Computed values

Task: estimate the PET-OMAD-S+D3(BJ) (machine-learned potential) result for TeSeO6 (space group C2).
Answer: mixing enthalpy with respect to C2/m TeO3 and C2/m SeO3 14.72 meV per atom